DFT results

hydrolysis of the Si–F bond of Si(OH)F2-F in water, 3 further explicit waters, in pure water, associative path
functional: ωB97M-V/SMD//B3LYP-D4
remark: this method missed its lab check; in ωB97M-V/SMD it lies below a neighboring minimum, so is no barrier from that side
ΔG(separated reactants → TS2) at 25 °C (H transfer): 6.3 kJ/mol